Computed values

Within HSE, YScCu (P31m) is found to have a DOS near EF (about ±0.4 eV) of 0.477 states/eV per atom.

Within r²SCAN, the point defect Ni_Ir (site 4 of 5) in MoFe3Ir12 (P4/mmm) (8.33% Ni substitution) (remark: not the ground state) is found to have a DOS near EF (about ±0.4 eV) of 0.778 states/eV per atom, a spin polarization near the Fermi level of 19.28 %, a total magnetization of the cell of 12.05 μB and a largest on-site spin moment of 3.252 μB.